Computed values

La4O2Se3 (space group C2/m) by r²SCAN → unscreened plasma energy of the conduction electrons 2.47 eV, smallest principal Drude plasma energy ħω_p 1.03 eV, energy of the lowest plasmon mode 1.55 eV, transparency bandwidth above the plasmon resonance 0.39 eV, solar energy absorption of an opaque layer 67 %, T_vis of a 10 nm film 82 %
BaPd2Ga (space group P63/mmc) by r²SCAN → unscreened plasma energy of the conduction electrons 4.52 eV, smallest principal Drude plasma energy ħω_p 1.74 eV, energy of the lowest plasmon mode 9.62 eV, plasmonic figure of merit −ε′/ε″ at 633 nm 0.41, solar energy absorption of an opaque layer 39 %, T_vis of a 10 nm film 46 %
TaAuZn2 (space group P4/mmm) by r²SCAN → unscreened plasma energy of the conduction electrons 5.47 eV, smallest principal Drude plasma energy ħω_p 4.59 eV, energy of the lowest plasmon mode 15.99 eV, plasmonic figure of merit −ε′/ε″ at 633 nm 0.36, solar energy absorption of an opaque layer 38 %, T_vis of a 10 nm film 27 %
La2Pd3Au (space group Fmmm) by r²SCAN → unscreened plasma energy of the conduction electrons 3.59 eV, smallest principal Drude plasma energy ħω_p 3.15 eV, energy of the lowest plasmon mode 10.00 eV, solar energy absorption of an opaque layer 48 %, T_vis of a 10 nm film 28 %, width of the energy range where the principal components of Re ε differ in sign 0.00 eV
Au4GaSn5 (space group Immm) by r²SCAN → unscreened plasma energy of the conduction electrons 5.47 eV, smallest principal Drude plasma energy ħω_p 4.73 eV, energy of the lowest plasmon mode 11.90 eV, plasmonic figure of merit −ε′/ε″ at 633 nm 1.0, solar energy absorption of an opaque layer 24 %, T_vis of a 10 nm film 21 %
ScZr4Pt5Sn5 (space group R3m) by r²SCAN → unscreened plasma energy of the conduction electrons 1.40 eV, smallest principal Drude plasma energy ħω_p 0.98 eV, energy of the lowest plasmon mode 14.08 eV, solar energy absorption of an opaque layer 59 %, T_vis of a 10 nm film 22 %, width of the energy range where the principal components of Re ε differ in sign 0.00 eV
ScPd4Cu (space group C2/m) by r²SCAN → unscreened plasma energy of the conduction electrons 4.38 eV, smallest principal Drude plasma energy ħω_p 3.47 eV, energy of the lowest plasmon mode 8.59 eV, solar energy absorption of an opaque layer 41 %, T_vis of a 10 nm film 20 %, width of the energy range where the principal components of Re ε differ in sign 0.00 eV
BaCaPtSi3 (space group Fmmm) by r²SCAN → unscreened plasma energy of the conduction electrons 2.94 eV, smallest principal Drude plasma energy ħω_p 1.64 eV, energy of the lowest plasmon mode 12.51 eV, solar energy absorption of an opaque layer 56 %, T_vis of a 10 nm film 44 %, width of the energy range where the principal components of Re ε differ in sign 0.00 eV